Task: estimate the DFT-HSE06 result for GeRhRuTi (space group F4̄3m).
Answer: E_form -0.85 eV/atom